We ran HISS on H at an interstitial site in amorphous In-Hf oxide (In:Hf = 5:1 at. ratio) (Fermi level at the conduction band minimum, against ½H2) (remark: a learned potential made the glass; the activation energy is too high, to judge by measurements on In-Ga-Zn oxides) and found that its standard deviation over samples of the minimum E_form plus long-range migration barrier, charge state +1 is 0.08 eV.
We ran DD-PBE0 on oxygen vacancy in amorphous In–Ga–Zn–O (In:Ga:Zn = 4:1:1) (Fermi level at the conduction band minimum, against ½O2) (remark: a learned potential made the glass; not checked against measurements) and found that its standard deviation over samples of the minimum E_form plus long-range migration barrier, charge state +2 is 0.28 eV.